Compound & Space group & Case & Method & Remark & Result \\
\hline
Al$_{5}$BN$_{6}$ & P31m, trigonal & - & PET-OMat-S+D3(BJ) (machine-learned potential) & - & atomic volume 9.6 Å³ per atom \\
MoSTe & R3m, rhombohedral & under biaxial strain of +1% in the (0001) plane & HSE06+D3(BJ) & - & computed bandgap 0.88 eV \\
TiRh$_{7}$ intermetallic & Fm$\bar{3}$m, cubic & under biaxial strain of +1% in the (001) plane & GFN1-xTB (tight binding) & without LO-TO splitting & maximum zone-center phonon frequency (no LO-TO splitting) 220 cm⁻¹ \\
GaAl$_{2}$As$_{3}$ (gallium aluminum arsenide) & I$\bar{4}$m2, tetragonal & under biaxial strain of +1.2% in the (110) plane & GFN1-xTB (tight binding) & - & atomic volume 22.7 Å³ per atom \\
BeCdSSe & Pmc2$_{1}$, orthorhombic & - & r2SCAN+D3(BJ) & - & electron effective mass 0.22 mₑ \\
Cu2Si & P-62m & - & AM05 & - & N(E) within ~0.2 eV of E$_{F}$ 0.211 states/eV per atom \\
K3ZnF6 & P-1 & -3% biaxial strain in the (001) plane & HSE03 & - & atomic volume 16.3 Å³ per atom \\
ordered Sn$_{0.1}$Si$_{0.3}$Ge$_{0.6}$ & Cm, monoclinic & - & GGA-PBEsol & - & lowest zone-center optical phonon frequency (negative if imaginary) 62.21 cm⁻¹ \\
MnCo3 & Pm-3m & - & GGA-PBEsol & - & lowest zone-center optical phonon frequency (negative if imaginary) 232.1 cm⁻¹ \\
CuHfP$_{2}$ (copper hafnium phosphide) & P4/nmm, tetragonal & - & MS2 & - & formation energy per atom -0.68 eV atom⁻¹ \\
Rb$_{3}$ZnF$_{6}$ (rubidium zinc fluoride) & P$\bar{1}$, triclinic & same cell size and shape as K$_{3}$ZnF$_{6}$ & GGA-PBEsol & without LO-TO splitting & maximum zone-center phonon frequency (no LO-TO splitting) 479 cm⁻¹ \\
Ba2LaNbO6 & R-3 & -0.8% biaxial strain in the (0001) plane & GAM & - & average high-frequency dielectric constant 4.804; zero-frequency electronic refractive index (directional average) 2.192; optical birefringence (extraordinary minus ordinary) -0.023 \\
Ta3In & P4/mmm & - & SOGGA & - & θ$_{D}$ from the mean sound velocity 299.6 K \\
CuHf2Bi3 & P-4m2 & - & OFR2 & - & atomic volume 22.9 Å³ per atom \\
K2AuBr2Cl2 & Cmmm & -1.5% biaxial strain in the (001) plane, other dimensions held & PET-OMAD-S (machine-learned potential) & - & E(ε) − E(0) 1.595 meV/atom; average in-plane normal stress (+ tensile, − compressive) -0.592 GPa \\
Y$_{2}$Ir$_{6}$B (yttrium iridium boride) & Fm$\bar{3}$m, cubic & - & GGA-PBEsol & - & incompressibility 246 GPa \\